Computed values

| compound | symmetry | theory | E_form [eV/atom] |
|---|---|---|---|
| Hf3Zn2In | P4/mmm | r2SCAN meta-GGA | -0.21 |